With r²SCAN+U, we obtain for CuNi₂IrO₆ in R3 (remark: without LO-TO splitting) a highest zone-center phonon frequency of 636 cm⁻¹.